Calculated properties

When Al2Ga4Te3S3 [Cm] is calculated with SCAN+rVV10, the formation energy is -0.58 eV per atom.
We ran optB88-vdW on the (101) surface of Y2Pd2Al [P4/mbm] (11.7 Å film) and found that its work function is 3.39 eV.
We ran SevenNet-0 (machine-learned potential) on the (110) surface of NbVMn2 [P4/mmm] (6.2 Å film) and found that its surface energy is 2.64 J/m².
We ran DFT (PBEsol) on the (10-10) surface of Mg4Rh2Ag3 [P-3m1] (15.4 Å film) and found that its calculated band gap is 0.00 eV.
We ran HSEsol on Cs2SeS2 [Cmc21, #36] and found that its calculated band gap is 2.12 eV.
When a Sn(Fe) center (next to 8 Fe) in Fe3Si [Fm-3m, #225] (substitution level 1/24) is calculated with DFT (r2SCAN), the substitution energy is 3.09 eV.
We ran rVV10 on Pt3NiO8 [R-3m, #166] and found that its shear modulus (Hill average) is 42.56 GPa, its Young's modulus (Hill average) is 108.9 GPa, its elastic constant C11 is 314.5 GPa, its elastic constant C12 is 87.71 GPa and its elastic constant C13 is 31.67 GPa.
We ran PBEsol+DMFT on a (001)-oriented Hf3NiGe2 surface [Pnma, #62] (10.2 Å thin film) and found that its largest lasting moment of a d shell in the paramagnet is 0.058 μB, its largest instantaneous moment of a d shell is 1.031 μB and its mass enhancement of the quasiparticles is 1.048.
We ran BEEF-vdW on a neutral Al vacancy (next to 2 As and 2 Sb) in Al4As3Sb [I212121] (32-atom cell) and found that its calculated widest gap near the Fermi level is 0.834 eV and its calculated gap between filled and empty levels is 0.000 eV.
We ran HSEsol on a (311)-oriented IrPt3 surface [Pm-3m, #221] (11.7 Å thin film) and found that its work function is 5.68 eV.
When a Ta(Fe) center (site 2 of 2) in 6H-BaFeO3 [P63/mmc, #194] (substitution level 1/6) is calculated with DFT (PBEsol), the density of states within about 0.4 eV of the Fermi level is 0.231 states/eV per atom, the spin polarisation near the Fermi level is -70.01 %, the net spin moment of the cell is 17 μB and the largest spin moment on one atom is 3.552 μB.
We ran hybrid DFT (HSE06) on a neutral V(Ti) center (11-fold site) in Ti6AlAs2 [P31m, #157] (27 atoms/cell) (remark: doubtful: a label or description may not fit the structure that was computed) and found that its density of states within about 0.4 eV of the Fermi level is 0.513 states/eV per atom.